DFT results

At the DFT (PBE) level, orthorhombic Rb4AgCl5 (Immm, orthorhombic) shows an electron effective mass of 0.57 m_e.
According to DFT (PBEsol), La4LuSc3O12 (P-1) (+1% uniaxial strain along [001]) has an electron effective mass of 1.38 m_e.
At the DFT (PBEsol) level, rhombohedral MgZn4O5 (R3m, rhombohedral) (+2% isotropic strain within the (10-10) plane) shows an electron effective mass of 0.17 m_e.
At the DFT (PBE) level, monoclinic ZrO2 (P21/c) (+1.5% uniaxial strain along [010]) shows an electron effective mass of 1.26 m_e.
At the TPSS level, rhombohedral Li2TaNbO6 (R-3, rhombohedral) (-0.8% isotropic strain within the (0001) plane) shows an electron effective mass of 0.62 m_e.
According to r²SCAN+D3(BJ), a sheet of Ga3Se2S (remark: doubtful) has an electron effective mass of 0.22 m_e.
According to DFT-LDA, theta-Al2O3 (C2/m, monoclinic) has an electron effective mass of 0.41 m_e.
At the DFT (PBE) level, rhombohedral Zn2SnGeO6 (R3, rhombohedral) shows an electron effective mass of 0.20 m_e.
At the PBE+D3(BJ) level, orthorhombic Sb4Se3Te3 (Pmn21, orthorhombic) (+0.5% isotropic strain within the (010) plane) shows an electron effective mass of 0.11 m_e.
At the DFT (PBEsol) level, GaAl4P5 (Cm) (remark: doubtful) shows an electron effective mass of 0.33 m_e.
According to r²SCAN+D3(BJ), hexagonal InGaSe2 (P-6m2, hexagonal) (+0.8% isotropic strain within the (0001) plane) has an electron effective mass of 0.12 m_e.
At the DFT-LDA level, monoclinic SnGe3Se3Te (Pm, monoclinic) (+0.75% [010] uniaxial strain) shows an electron effective mass of 0.23 m_e.
At the DFT (r2SCAN) level, Cd2ZnSe3 (I-4m2) shows an electron effective mass of 0.10 m_e.
According to GLLB-SC, trigonal Hf2Zr3S7Se3 (P3m1, trigonal) has an electron effective mass of 0.71 m_e.
According to r²SCAN+rVV10, hexagonal WMoTe4 (P-6m2, hexagonal) has an electron effective mass of 0.48 m_e.
According to PW91, YScAlN3 (P3m1) has an electron effective mass of 0.29 m_e.